Within r2SCAN+rVV10, amorphous Al₂O₃-SiO₂-Y₂O₃ (molar ratio 30.8:46.2:23.1) (remark: a learned potential made the glass) is found to have a high-frequency dielectric constant of 2.96 and a static dielectric constant (electronic + ionic) of 10.0.
amorphous Se₅₇Ge₂₆Sb₁₇ was studied in r2SCAN+rVV10 (remark: a learned potential made the glass), where its high-frequency dielectric constant equals 9.75 and its static dielectric constant (electronic + ionic) equals 20.0.
Within r2SCAN+rVV10, amorphous Si₀.₇₂Y₀.₂₈O₀.₇₈N₀.₇₂ (remark: a learned potential made the glass) is found to have a high-frequency dielectric constant of 3.67 and a static dielectric constant (electronic + ionic) of 10.7.
Within r2SCAN+rVV10, amorphous Si₀.₈₉B₀.₀₆Al₀.₀₅O₀.₈₇N₀.₇₁ (remark: a learned potential made the glass) is found to have a high-frequency dielectric constant of 3.03 and a static dielectric constant (electronic + ionic) of 6.02.
amorphous Si₀.₆₆La₀.₃₄O₁.₄₅N₀.₂₆ was studied in r2SCAN+rVV10 (remark: a learned potential made the glass), where its high-frequency dielectric constant equals 3.22 and its static dielectric constant (electronic + ionic) equals 12.5.
amorphous B₂O₃-Al₂O₃-SiO₂ (molar ratio 34.4:25.6:40) was studied in r2SCAN+rVV10 (remark: a learned potential made the glass; the cells have voids), where its high-frequency dielectric constant equals 2.29 and its static dielectric constant (electronic + ionic) equals 4.61.
amorphous Hf56Al44 oxide was studied in r2SCAN+rVV10 (remark: a learned potential made the glass), where its high-frequency dielectric constant equals 3.82 and its static dielectric constant (electronic + ionic) equals 15.8.
Within r2SCAN+rVV10, amorphous Ta₂O₅-GeO₂-ZnO-Al₂O₃ (molar ratio 43.3:37.3:13.4:6) (remark: a learned potential made the glass) is found to have a high-frequency dielectric constant of 3.81 and a static dielectric constant (electronic + ionic) of 14.4.
Within r2SCAN+rVV10, amorphous Se₅₃Sb₂₉Te₁₀Ge₈ (remark: a learned potential made the glass) is found to have a high-frequency dielectric constant of 10.4 and a static dielectric constant (electronic + ionic) of 25.3.
amorphous Al₂O₃-HfO₂ (molar ratio 50.4:49.6) was studied in r2SCAN+rVV10 (remark: a learned potential made the glass), where its high-frequency dielectric constant equals 3.33 and its static dielectric constant (electronic + ionic) equals 12.4.
amorphous TiO₂-doped ZrO₂ (5 mol% TiO₂) was studied in r2SCAN+rVV10 (remark: a learned potential made the glass), where its high-frequency dielectric constant equals 4.98 and its static dielectric constant (electronic + ionic) equals 27.6.
amorphous Sb₄₀Se₃₈S₂₂ was studied in r2SCAN+rVV10 (remark: a learned potential made the glass), where its high-frequency dielectric constant equals 9.78 and its static dielectric constant (electronic + ionic) equals 29.8.
Within r2SCAN+rVV10, amorphous Se₇₉Si₁₅As₆ (remark: a learned potential made the glass) is found to have a high-frequency dielectric constant of 6.02 and a static dielectric constant (electronic + ionic) of 7.50.
Within r2SCAN+rVV10, amorphous B₆₁C₂₁N₁₈ (2.033 g/cm3) (remark: a learned potential made the glass) is found to have a high-frequency dielectric constant of 7.89 and a static dielectric constant (electronic + ionic) of 11.0.
amorphous Bi₂O₃-ZrO₂-BaO (molar ratio 43.9:44.6:11.5) was studied in r2SCAN+rVV10 (remark: a learned potential made the glass; the cells have voids), where its high-frequency dielectric constant equals 4.74 and its static dielectric constant (electronic + ionic) equals 24.7.
Within r2SCAN+rVV10, amorphous B₀.₀₈C₀.₈₆H₀.₀₆ (3.199 g/cm3) (remark: a learned potential made the glass; the glass is under strong stress) is found to have a high-frequency dielectric constant of 7.96 and a static dielectric constant (electronic + ionic) of 9.01.